Calculated properties

Task: estimate the DFT (r2SCAN) result for tetragonal As2 Rh3 [P-4m2, no. 115].
Answer: average Bader charge of Rh -0.08 e and average Bader charge of As 0.12 e

Q: What does r2SCAN+U shifted to the HSE06 gap give for cubic Cr1 F6 Fr2 Rb1 [Fm-3m, no. 225]?
A: The n(0) is 1.55, the ion-clamped dielectric constant is 2.39, the n(589 nm) is 1.56, the ν_d is 82, the energy at which direct absorption first reaches 1 per micrometre is 8.35 eV and the calculated onset–gap separation (E_onset − E_gap) is 2.42 eV.